First-principles data

When an O atom (bonded to 2 In and 2 Zn; 3.17 Å from the defect) at an O vacancy holding one H (charge +1; as H on metal; the missing O was bonded to 2 In and 2 Zn; nearest metals Zn at 1.8 Å, Zn at 1.9 Å, In at 2.2 Å, In at 2.6 Å and Ga at 3.4 Å) in amorphous multicomponent oxide with In, Ga and Zn cations in a mole ratio of 2:1:2 is calculated with HSE06 on r²SCAN geometries (remark: such values missed their lab check; a learned potential made the glass), the ¹⁷O C_Q is 1.99 MHz. When an O atom (bonded to 1 In and 2 Ga at 1.88 to 2.20 Å) in a-InGaZnO₄ (quenched sample no. 3, free of defects) is calculated with r²SCAN (remark: such values missed their lab check; a learned potential made the glass), the ¹⁷O C_Q is 4.10 MHz and the asymmetry ηQ of the quadrupole coupling tensor is 0.57. We ran LAK on r²SCAN geometries on an O atom (bonded to 3 In; 3.74 Å from the defect) at interstitial H (charge -1; as a hydroxyl; nearest metals In at 2.3 Å, Zn at 2.4 Å, In at 2.5 Å, Zn at 2.5 Å and In at 2.7 Å) in amorphous multicomponent oxide with In, Ga and Zn cations in a mole ratio of 4:1:1 (remark: such values missed their lab check; a learned potential made the glass; it may ionize in a larger cell; metals trap two of the electrons, and in HSE06 such forms are almost never as stable as charge +1) and found that its ¹⁷O C_Q is 2.49 MHz. When an O atom (bonded to 3 In and 1 Zn at 1.98 to 2.31 Å) in In-Zn-O in the amorphous phase (In:Zn at. ratio 1:3) (quenched sample no. 2, free of defects) is calculated with r²SCAN (remark: such values missed their lab check; a learned potential made the glass; the sign means little, as η is near 1), the ¹⁷O C_Q is 1.61 MHz and the asymmetry ηQ of the quadrupole coupling tensor is 0.90. When an O atom (bonded to 2 In and 2 Zn at 2.01 to 2.18 Å) in amorphous multicomponent oxide with In, Ga and Zn cations in a mole ratio of 1:1:4 (quenched sample no. 2, free of defects) is calculated with r²SCAN with semicore states (remark: such values missed their lab check; a learned potential made the glass), the ¹⁷O C_Q is -2.86 MHz. When an O atom (bonded to 2 Ga and 1 Zn; 3.72 Å from the defect) (the higher in coupling of 2 such) at interstitial H (charge +1; as a hydroxyl; nearest metals Zn at 2.4 Å, Zn at 2.6 Å, Zn at 2.9 Å, In at 2.9 Å and In at 3.4 Å) in amorphous multicomponent oxide with In, Ga and Zn cations in a mole ratio of 1:1:2 is calculated with r²SCAN (remark: such values missed their lab check; a learned potential made the glass), the ¹⁷O C_Q is 5.90 MHz and the asymmetry ηQ of the quadrupole coupling tensor is 0.17. We ran LAK on r²SCAN geometries on an O atom (bonded to 3 Ga at 1.86 to 1.95 Å) in In-Ga-O in the amorphous phase (In:Ga at. ratio 1:5) (quenched sample no. 1, free of defects) (remark: such values missed their lab check; a learned potential made the glass) and found that its ¹⁷O C_Q is 5.85 MHz. We ran r²SCAN on an O atom (bonded to 3 In and 1 Zn at 1.96 to 2.30 Å) in amorphous In-Ga-Zn oxide (In:Ga:Zn = 2:1:1) (defect-free, quenched sample 4) (remark: such values missed their lab check; a learned potential made the glass) and found that its ¹⁷O C_Q is -2.25 MHz and its asymmetry ηQ of the quadrupole coupling tensor is 0.30.